Compound; System; Method; Result
Al(Me-amd)I adsorbed on Al/Sc-terminated Al3Sc(111); Me-amd: N,N'-dimethylacetamidinate; rev-vdW-DF2; "intra-adsorbate C–C bond length 1.49 Å; Al–I bond distance in the adsorbate 2.65 Å"
cyclic fragment cyclo[CH2CH2CH2CH2CH2CH2] adsorbed on Si-terminated MoSi2(112) in its tetragonal form; -; rev-vdW-DF2; intra-adsorbate C–C bond length 1.53 Å
c-CH2CH2CH2CH2CH2CH2/Ir(111); -; rev-vdW-DF2; intra-adsorbate C–C bond length 1.52 Å
Ni(dmap)2 adsorbed on Ni-terminated δ-Ni2Si(100) (axes b < a < c) precovered with 5.1 I per nm²; 1.57 nm² cell, dmap: 1-dimethylamino-2-propoxide; rev-vdW-DF2; "intra-adsorbate C–C bond length 1.52 Å; Ni–O bond distance in the adsorbate 1.81 Å; C–O bond distance in the adsorbate 1.42 Å; Ni–N bond distance in the adsorbate 1.94 Å; longest C–N bond in the adsorbed species 1.50 Å"